DFT results

DFT-LDA predicts that Cd2ZnSeTe2 in Imm2 (+1% biaxial strain in the (100) plane) has a volume of 30 Å³/atom.